DFT results

formula & case & method & maximum Hirshfeld atomic spin population among the single-atom H ligands at the B centre & spin population (Hirshfeld) of the ethyl fragment \\
\hline
gaseous BH2Et⁺ & doublet, cation of: ethylborane & ωB97X-D3(BJ) & 0.06 & 0.70 \\